harmonic transition-state theory on rev-vdW-DF2 predicts that MoCl5* → MoCl4* + Cl* on Mo(110) already carrying 5.3 × 10¹⁴ H adatoms/cm² (slab cell with a surface area of 1.12 nm²) (remark: this method missed its lab check on clean surfaces' barriers; it may split as it lands; may be too fast, as any rise to the separated fragments isn't counted; further bonds break past the saddle) has a log₁₀ of the forward rate constant k_f (s⁻¹) at 200 °C of 12.4, a log₁₀ of the forward rate constant k_f (s⁻¹) at 300 °C of 12.4 and a log₁₀ of the forward rate constant k_f (s⁻¹) at 400 °C of 12.3.
PBE0-D3(BJ)//ωB97X-D3(BJ) gives the gas-phase reaction e + Bi(SH) → Bi⁺ + SH + 2e (remark: not checked against measurements; an atom's spin-orbit lowering may be too small) a thermochemical onset at 0 K of 9.71 eV.